First-principles data

free-standing HfO2(111) (cubic P-43m parent phase, thickness of 5 cation layers) (adsorbate density 4 H2O/44 Å² on each face) was studied in LDA on r2SCAN+rVV10 geometries (remark: not checked against measurements; the film left that phase as it relaxed, and what it became depends on the search; some molecules are loosely bound and turn easily; sensitive to the arrangement of H), where its size of the vacuum-level shift from one face to the other equals 3.21 eV. a free-standing brookite TiO2(111) slab with 4 cation layers (top and bottom surfaces each with 7 H2O added per 74 Å², Miller indices of the 9.2 × 5.4 × 5.1 Å cell) was studied in r2SCAN+rVV10 (remark: not checked against measurements; some molecules are loosely bound and turn easily; sensitive to the arrangement of H), where its size of the vacuum-level shift from one face to the other equals 0.02 eV and its IE shift vs. bare film (from bulk E_v, avg. of both faces) equals -0.62 eV.